Simulation summary

Crystal & Space group & System & Functional & Result \\
\hline
AgAl & #187 & - & DFT (PBEsol) & lattice parameter a 2.918 Å; c-axis length 4.388 Å; crystal density 6.921 g/cm^3; average nearest-neighbor distance ⟨d$_{NN}$⟩ 2.766 Å; smallest interatomic separation 2.766 Å \\
marcasite FeTe$_2$ & #58 & S$_\text{Te}$, site fraction 1/16 & DFT (PBE) & lattice parameter a 5.219 Å; cell length b 6.213 Å; c-axis length 3.862 Å; mean distance between the dopant and its 3 nearest neighbours 2.410 Å; relative change in volume per atom -2.139 % \\
BiSb$_3$Se$_2$Te$_4$ & - & ultrathin sheet & DFT (PBEsol) & lattice parameter a 4.183 Å; cell length b 7.259 Å; z$_{max}$ − z$_{min}$ of the atomic positions 7.086 Å \\
In$_2$GaAl$_3$N$_6$ & #8 & Hg$_\text{Al}$ (site 3 of 3), x_Hg = 11.1% & DFT (PBEsol) & lattice parameter a 12.08 Å; cell length b 3.276 Å; c-axis length 7.837 Å; mean distance between the dopant and its 4 nearest neighbours 2.250 Å; relative change in volume per atom 2.593 % \\
CrB-type CaSi & - & Sb$_\text{Si}$, x_Sb = 6.25% & DFT (PBEsol) & lattice parameter a 4.493 Å; cell length b 10.73 Å; c-axis length 3.882 Å; mean distance between the dopant and its 2 nearest neighbours 2.708 Å; relative change in volume per atom 1.407 % \\
VNbS$_4$ & #187 & Ti$_\text{V}$, site fraction 1/4 & PBE+D3(BJ) & lattice parameter a 3.251 Å; c-axis length 11.70 Å; mean distance between the dopant and its 6 nearest neighbours 2.418 Å; relative change in volume per atom 1.325 % \\
NbWTe4 & P-6m2 & - & rev-vdW-DF2 & lattice parameter a 3.601 Å; c-axis length 13.89 Å \\
Na$_2$AgCuO$_4$ & #2 & N$_\text{O}$ (site 2 of 2), site fraction 1/12 & DFT (PBE) & lattice parameter a 3.634 Å; cell length b 5.493 Å; c-axis length 5.599 Å; mean distance between the dopant and its 2 nearest neighbours 1.915 Å; relative change in volume per atom 0.548 % \\
SnSi$_5$C$_6$ & #156 & Ga$_\text{Si}$ (site 4 of 5), site fraction 1/15 & DFT (PBE) & lattice parameter a 3.181 Å; c-axis length 15.78 Å; relative change in volume per atom 0.989 % \\
Ni & - & (11$\bar{2}$0) thin film, approximately 8 Å thick & DFT (PBE) & lattice parameter a 4.080 Å; cell length b 4.304 Å; average nearest-neighbor distance ⟨d$_{NN}$⟩ 2.385 Å; z$_{max}$ − z$_{min}$ of the atomic positions 5.990 Å \\
scheelite-type YCrO$_4$ & - & La$_\text{Y}$, site fraction 1/4 & DFT (PBE) & lattice parameter a 5.083 Å; c-axis length 11.51 Å; mean distance between the dopant and its 8 nearest neighbours 2.492 Å; relative change in volume per atom 3.354 % \\
Ge$_5$Si$_7$ & #1 & - & DFT (PBEsol) & lattice parameter a 3.915 Å; cell length b 6.785 Å; c-axis length 10.35 Å \\
W$_2$NbCrN$_4$ & #156 & S$_\text{N}$ (site 6 of 8), x_S = 12.5% & r2SCAN meta-GGA & lattice parameter a 2.870 Å; c-axis length 23.10 Å; mean distance between the dopant and its 6 nearest neighbours 2.414 Å; relative change in volume per atom 5.005 % \\
B20 RuGe & P213 & Sb substituting for Ge, 1 in 16 & DFT-LDA & lattice parameter a 4.819 Å; mean distance between the dopant and its 13 nearest neighbours 2.822 Å; relative change in volume per atom 1.485 % \\
PdSe & P42/m & Bi substituting for Pd (site 2 of 3), 1 in 16 & DFT (PBEsol) & lattice parameter a 6.769 Å; c-axis length 6.971 Å; mean distance between the dopant and its 4 nearest neighbours 2.800 Å; relative change in volume per atom 2.493 % \\
Hf$_2$ZrS$_5$Se & #156 & - & PBE+D3(BJ) & lattice parameter a 3.630 Å; c-axis length 17.39 Å \\